First-principles data

Q: What does r²SCAN give for a neutral tin monovacancy in cubic SnFe2Ta (space group No. 225) (32-atom cell, from the pure elements) (remark: not the ground state)?
A: The defect formation energy is 1.9 eV.

Task: estimate the HSE result for a neutral iridium monovacancy in rhombohedral GaIr2Ca3 (space group No. 167) (24-atom cell, from the pure elements) (remark: doubtful: it includes the strain energy of another functional's geometry).
Answer: defect formation energy 1.3 eV

Task: estimate the LDA result for a neutral selenium monovacancy (site 5 of 5) in monoclinic Zn3Cd3Se5Te (space group No. 8) (36-atom cell, from the pure elements) (remark: doubtful: it includes the strain energy of another functional's geometry).
Answer: defect formation energy 2.8 eV

Q: What does PET-OMat-S (machine-learned potential) give for a neutral H interstitial in Mg3Zn8Sn (space group P3m1) (36-atom cell, from the pure elements)?
A: The defect formation energy is 0.7 eV.